Simulation summary

Formula	Symmetry	Case	Theory	Result
monoclinic Sr19Sn5Te24	Pm	gap: HSE06, wavelength: 589, thickness: 500	r2SCAN+rVV10 with independent particles and HSE06's gap	spread of the absorption onset energy E_onset between polarisations 1.15 eV; absorption coefficient at 589 nm 9.01 per μm; photovoltaic efficiency limit for an absorber thickness of 500 nm 30.1 %; high-frequency dielectric constant ε_∞ in the independent-particle approximation 7.80
tetragonal Sc5Rh4Cd7	P4/mmm	-	r2SCAN	volume per atom 19.2 Å³ per atom
orthorhombic CsRbBr5Cl	Pmc2_1	without spin polarization	r2SCAN+rVV10	computed direct band gap 2.47 eV
monoclinic Lu(SeO3)F	P2_1/m	-	HSE06	formation energy -2.44 eV/atom
monoclinic Cs2TaSbO6	P2_1/m	-	HSE06	computed direct band gap 4.38 eV
rhombohedral TlLu2GaS4	R-3m	-	a calculation of effective masses (r2SCAN on HSE06's structure, without spin-orbit coupling)	r²SCAN mean hole effective mass m_h* 0.35 m_e; conduction-band density of states effective mass 2.36 m_e; electron effective mass in the lightest direction 0.86 m_e; electron effective mass in the heaviest direction 2.49 m_e; energy of the next band above the CBM at the same k-point, relative to the CBM 0.44 eV; hole density-of-states effective mass 0.39 m_e
Li2O	Fm-3m	-	HSE06	net spin moment 0.00 μB/atom
tetragonal Ba2Nb5O5N4	P4/mmm	-	r2SCAN	volume per atom 13.6 Å³ per atom